DFT results

amorphous InGaZnO_x (In/Ga/Zn molar ratio 4/1/1), In atom (bonded to 4 O; 2.72 Å from the defect) at interstitial H (charge +1; as a hydroxyl; nearest metals In at 2.6 Å, In at 2.6 Å, In at 2.7 Å, In at 3.2 Å and In at 3.5 Å); DFT-r2SCAN (remark: such values missed their lab check, which had only other elements; a learned potential made the glass; the structure isn't a minimum in HSE06); C_Q (e²qQ/h) of ¹¹⁵In: 220 MHz; η (EFG): 0.70
3C-SiC [No. 216], Ta-for-Si substitution (TaSi), q = +1, without phonon-carrier scattering; HSE06 (partly with r2SCAN force constants) + T-matrix and Boltzmann transport (remark: the same calculation in r2SCAN missed its lab check on dopants that give free carriers; the defect's scattering is probably a little low; from a small supercell, whose images affect the defect strongly); lattice thermal conductivity at 300 K for a defect concentration of 1 × 10¹⁷ cm⁻³: 533 W m-1 K-1; phonon thermal conductivity at 300 K and a defect density of 1 × 10¹⁸ cm⁻³: 492 W m-1 K-1; lattice thermal conductivity at 300 K for a defect concentration of 1 × 10¹⁹ cm⁻³: 372 W m-1 K-1; lattice heat conductivity for 1 × 10²⁰ defects per cubic centimetre at 300 K: 169 W m-1 K-1
pristine W(110), trimethylaluminium adsorbed, lateral cell area: 1.13 nm²; optB88-vdW//r2SCAN+rVV10 (remark: not checked against measurements); adsorption energy for molecular (undissociated) adsorption, negative if favorable: -1.70 eV
Lu-substituted wurtzite AlN (8.33% cation-site substitution), (0001) growth plane, +1% biaxial strain, disorder represented by a single quasi-random Al₄₄Lu₄N₄₈ supercell; DFT (LDA) (remark: not checked against measurements); static dielectric constant perpendicular to c at fixed strain: 8.65; c-axis static dielectric constant, strain-clamped: 10.66
amorphous InGaZnO_x (In/Ga/Zn molar ratio 1/3/6), O atom (bonded to 1 Ga and 3 Zn; 3.10 Å from the defect) at an O vacancy holding two H (charge 0; as two H on metals; the missing O was bonded to 1 Ga and 3 Zn; nearest metals Zn at 2.0 Å, Zn at 2.1 Å, Ga at 2.6 Å, Zn at 2.8 Å and Zn at 3.3 Å); HSE06 on r2SCAN geometries (remark: such values missed their lab check; a learned potential made the glass); NQCC C_Q for ¹⁷O: 3.39 MHz
c-BP, C-for-P substitution (CP), q = -1, without phonon-carrier scattering; r2SCAN + T-matrix and Boltzmann transport (remark: this method missed its lab check on dopants that give free carriers); concentration of defects at which the phonon thermal conductivity at 300 K falls by 10%: 3.2e+19 cm⁻³; concentration of defects at which the phonon thermal conductivity at 300 K falls by 50%: 5.1e+20 cm⁻³
a C dangling bond (backed by three Si) near the interface of nitrided SiO2 on 4H-SiC(11-20), 0.8 Å into the 4H-SiC from interface 1; HISS (remark: one site in one model; one charge is only metastable; the same calculation in HSE06 failed its lab check); thermodynamic transition level ε(+1/0) relative to the 4H-SiC valence band maximum: -0.36 eV
a-GaZnO (Ga:Zn = 1:1), O atom (neighbours Ga at 1.82 Å (which has 4 O), Zn at 1.97 Å (3 O), Zn at 1.98 Å (4 O); 2.76 Å from the defect) at interstitial H (charge -1; as H on metal; nearest metals Zn at 1.7 Å, Zn at 1.9 Å, Ga at 2.4 Å, Ga at 3.2 Å and Zn at 3.3 Å); DFT-r2SCAN (remark: not checked against measurements; a learned potential made the glass; usually not the lowest form at this charge; without the cell's charged background, about 0.2 eV higher per unit of positive charge; with the core hole its sign may differ); O 1s binding energy shift without final-state effects, relative to the O average in the defect-free film: -0.49 eV; initial-state oxygen 1s core-electron binding energy minus that of the same atom without the defect: -0.33 eV